First-principles data

r2SCAN+rVV10 predicts that single Cd atom on Se-deficient freestanding monolayer GaSe, one Se atom removed from the top surface (as adsorbed, bottom-side approach) has a Q_B(Cd) of 0.04 e, a Hirshfeld spin moment of Cd of 0.00 μB, a total spin moment M_tot of 0.0 μB and a nearest-neighbour Cd–Se distance of 3.74 Å.